Calculated properties

| compound | case | method | remark | barrier to permeation (highest point of the easiest path through the glass, relative to the free gas) [eV] | barrier to diffusion (highest point of the easiest path through the glass, relative to the lowest site) [eV] | zero-point correction to the barrier to permeation [eV] |
|---|---|---|---|---|---|---|
| amorphous SiO2 of low density | one CO2 molecule, at one cell's bottleneck, centred 3.01 Å from the nearest atom of the undisturbed glass, closest contact C to O 3.00 Å | r2SCAN+rVV10 | not checked against measurements; the glass is a bond-switching model; what the saddle joins is unconfirmed; a lower path may be missing; the top is approximate, as no saddle converged | -0.30 | 0.18 | 0.01 |